Calculations on the sodium niobium tungsten selenide NaNb9W4Se2 (P4/mmm) with r²SCAN yield a heat of formation of -0.3 eV atom⁻¹. Calculations on the iron antimonide Fe5Sb4 (I4/m) with r²SCAN yield a heat of formation of 0.1 eV atom⁻¹. Calculations on the nickel titanium oxide Ni7Ti9O24 (R3) with r²SCAN yield a heat of formation of -2.6 eV atom⁻¹. Calculations on TaCu6Ga6 intermetallic (Immm) with GGA-PBEsol yield a heat of formation of -0.1 eV atom⁻¹.